According to r2SCAN, Hf3Pb (Cmcm) has a V/N of 22.1 Å^3/atom.
According to PBEsol, La2Ru2Zn (Immm) has a V/N of 20.7 Å^3/atom.
At the PBEsol level, monoclinic InAuRb2Br4 (P2/m) shows a relative permittivity εr (electronic contribution, averaged over directions) of 3.613, a long-wavelength index of refraction (isotropic average) of 1.901 and a lowest zone-centre optic mode frequency (negative when imaginary) of -26.47 cm⁻¹.
According to rVV10, LaSeCl (Pmmn) (remark: without LO-TO splitting) has an ω_max(Γ) of 194 cm⁻¹.